[r²SCAN] Ac2Ge2O7 in Fd-3m, cubic: E_form = -2.55 eV atom⁻¹
[r2SCAN+D4] Si6As8Se3 in P3m1, trigonal: E_form = -0.12 eV atom⁻¹
[r²SCAN] scandium aluminum oxide (Sc3AlO6) in R-3, rhombohedral: E_form = -3.72 eV atom⁻¹
[r²SCAN] yttrium tin selenide (Y9Sn4Se10) in C2/m, monoclinic: E_form = -1.77 eV atom⁻¹
[r²SCAN] BeTe (beryllium telluride) in R3m, rhombohedral: E_form = -0.46 eV atom⁻¹
[r2SCAN+rVV10] Hg2GeTe4 in Pc, monoclinic: E_form = -0.13 eV atom⁻¹
[r²SCAN] lead cadmium oxide (Pb3Cd2O8) in P4332, cubic: E_form = -1.04 eV atom⁻¹
[r2SCAN+U+rVV10] Ni2TiO4 (nickel orthotitanate) in Fd-3m, cubic: E_form = -2.11 eV atom⁻¹